Calculated properties

Task: estimate the r2SCAN meta-GGA result for C8GeMg8N15 (C2/m) (large pair separation).
Answer: total magnetization of the cell 2 μB, largest atomic spin magnetic moment 0.093 μB and pair interaction energy (negative = attractive) -0.195 eV

Task: estimate the HSE06 hybrid DFT result for a copper-on-nickel substitution in calcium nickel nitride (CaNiN) (P42/mmc) (1 of 8 replaced) (remark: doubtful).
Answer: total magnetization of the cell 7 μB

Task: estimate the vdW-DF-C09 result for a neutral Cd vacancy in Rb2MgCdF6 (P4/mmm) (40-atom cell) (remark: doubtful: the moment doesn't fit the electron count, so bands are partly filled on this k-mesh).
Answer: total magnetization of the cell 1.887 μB and largest atomic spin magnetic moment 0.205 μB

Q: What does AM05 give for a nickel-on-tungsten substitution in strontium tungstate (SrWO4) (C2/c) (1 of 4 replaced)?
A: The total magnetization of the cell is 4 μB and the largest atomic spin magnetic moment is 1.439 μB.

Q: What does B3PW91 give for a niobium-on-vanadium substitution in As2Rb2V (Ibam) (1 of 6 replaced)?
A: The total magnetization of the cell is 6 μB.

Q: What does DFT (PBEsol) give for N substituting for O (site 1 of 3) in SrGa2O4 (Ama2) (1 in 24)?
A: The total magnetization of the cell is 1 μB and the largest atomic spin magnetic moment is 0.593 μB.

Task: estimate the r2SCAN meta-GGA result for neutral interstitial helium in AgAl3Ti2 (R-3m) (24-atom supercell) (remark: doubtful).
Answer: total magnetization of the cell 5.106 μB and largest atomic spin magnetic moment 0.845 μB

Q: What does WC give for a tungsten-on-copper substitution in chalcopyrite BCuSe2 (1 of 8 replaced)?
A: The total magnetization of the cell is 0.999 μB and the largest atomic spin magnetic moment is 0.435 μB.